Simulation summary

Ga5N4Sb [I-4m2] by DFT (r2SCAN) -> formation energy from the elements -0.33 eV per atom